Simulation summary

formula	case	functional	remark	interatomic Cl-C distance in the activated complex (bond cleaved by the reaction) [Å]	lower bound on the imaginary frequency of the transition state [cm⁻¹]
bare anatase TiO2 (001) slab	etch step CH3Cl(g) → CH3 (on 1 O) + Cl (on 1 Ti), with the surface's Ti-O parted (CH3Cl breaking its C-Cl bond), 1.28 nm² cell	r²SCAN+rVV10	the surface is metastable, as it has a lower form	2.22	491